Simulation summary

1. SrHSBr (No. 186): MN15 calculated smallest direct gap 6.077 eV
2. HfPbGe2O8 (Cmmm), on the lattice of HfSnGe2O8: r2SCAN0 calculated smallest direct gap 4.076 eV
3. F (Cmce): DD-r2SCANH calculated smallest direct gap 13.21 eV
4. Fr3CsPt2H4 (No. 38), -1.5% (100) biaxial strain: DFT-HSE06 calculated smallest direct gap 2.084 eV
5. MgGa4As4Se (No. 160): evGW0@r2SCAN calculated smallest direct gap 1.464 eV
6. Sc2InN3 (No. 164), -3.6% equibiaxial strain in (0001), other strain components zero: PBE0 calculated smallest direct gap 3.833 eV
7. CsRbSr2As2 (P4mm): LC-ωPBE calculated smallest direct gap 6.180 eV
8. KGeO6I (P312): PBE0 calculated smallest direct gap 5.664 eV
9. Cu3In3SiSe8 (P-4): RS-DDH calculated smallest direct gap 1.317 eV
10. Sc2CF2 (R-3m): mTASK calculated smallest direct gap 2.369 eV
11. Cd2GeSiAs4 (No. 82), at a pressure of 1.5 GPa: GLLB-SC calculated smallest direct gap 0.734 eV
12. marcasite-type OsSb2: DFT-HSE06 calculated smallest direct gap 1.386 eV